| compound | space group | case | method | result | experimental value |
|---|---|---|---|---|---|
| thallium iodide (TlI) | P6<sub>3</sub>/mmc, no. 194 | - | r2SCAN+rVV10 | formation energy -0.69 eV atom⁻¹ | TlI (Cmcm): formation enthalpy -31.1 kcal/mol (298 K) |
| MgFeGe | P4/nmm, no. 129 | - | PBE | cell volume per atom 16.0 Å^3/atom | - |
| PNH2I2 | Cm | - | rev-vdW-DF2 | net spin moment 0.00 μ_B/atom | - |
| K<sub>5</sub>Ba<sub>2</sub>MnSi<sub>2</sub> | Amm2, no. 38 | - | r2SCAN | computed energy gap 0.00 eV | - |
| NaTl4O2I | C2/c | - | r2SCAN+rVV10 | formation energy -0.82 eV atom⁻¹ | - |
| Zr<sub>6</sub>FeAl<sub>2</sub> | P-62m, no. 189 | without spin polarization | r2SCAN | formation energy -0.26 eV atom⁻¹ | - |
| Cs<sub>2</sub>TlBiF<sub>6</sub> | Fm-3m, no. 225 | - | HSE06 | computed energy gap 4.10 eV | - |
| LuCuSe<sub>2</sub> | P-42<sub>1</sub>m, no. 113 | - | r2SCAN+D4 | E<sub>hull</sub> (compound itself excluded from the hull) 49 meV per atom | - |
| tetragonal potassium azide | - | - | r2SCAN | formation energy -0.20 eV atom⁻¹ | formation enthalpy -1.4 kJ/mol (298 K) |
| K<sub>3</sub>BeH<sub>5</sub> | P6<sub>3</sub>mc, no. 186 | - | DD-RSH-CAM | computed energy gap 6.43 eV | - |
| Na<sub>2</sub>Ca<sub>3</sub>Sb<sub>4</sub> | P-1, no. 2 | - | r2SCAN+rVV10 | formation energy -0.90 eV atom⁻¹ | - |
| Rb<sub>2</sub>TcI<sub>6</sub> | I4/m, no. 87 | - | r2SCAN+rVV10 | shear modulus G 5 GPa; E-modulus 13 GPa | - |